We ran r²SCAN on AsHf$_{2}$Pt (space group P2$_{1}$/m, no. 11) and found that its reflectivity (450 nm) is 43 %, its reflectivity (550 nm) is 42 %, its reflectivity (633 nm) is 42 % and its reflectivity (650 nm) is 42 %.